First-principles data

| Crystal | Space group | Case | Method | Remark | Result |
|---|---|---|---|---|---|
| hexagonal Al3RuSc3Sn2 | No. 189 | (10-10) surface, thickness t = 6.0 Å | HISS | - | calculated bandgap energy 0.00 eV |
| Ag5Au6In | - | (001) thin film, thickness ≈ 12 Å, indexed as {110} in the underlying tetragonal cell, Hg substituted for the outermost Au | HSE06 | doubtful | electronic density of states near the Fermi level (within about 0.2 eV) 0.257 states/eV per atom |
| Hf2ZrTiN4 | P4/mmm | O substituting for N (next to 4 Hf and 2 Zr), 1 in 16 | SOGGA | - | electronic density of states near the Fermi level (within about 0.4 eV) 0.382 states/eV per atom |
| orthorhombic Co5Ta | No. 65 | (100) surface, thickness t = 3.6 Å | HSE06 | - | calculated bandgap energy 0.00 eV |